Calculated properties

Q: What does PBEsol on r2SCAN geometries give for Mo diffusion by exchange with a vacancy in rhodium aluminide (space group Pm-3m) (on Rh's site, paired with a vacancy of Rh) (remark: the same calculation in r2SCAN missed its lab check)?
A: The diffusion activation energy at constant vacancy concentration is 3.51 eV.